Computed values

Cu12Zn3Ga (P4/mmm) by r2SCAN => σ<sub>abs</sub>/V for a small spherical nanoparticle in water at λ = 400–700 nm 27 μm²/μm³, σ<sub>abs</sub>/V for a small spherical nanoparticle in water at λ = 700–1350 nm 0.74 μm²/μm³